Formula; Symmetry; System; Method; net spin magnetic moment per cell [μB]; Largest local magnetic moment (spin contribution) [μB]
RaB2SnO6; R-3; neutral Ra vacancy, 40-atom cell; DFT-r2SCAN; 2; 0.130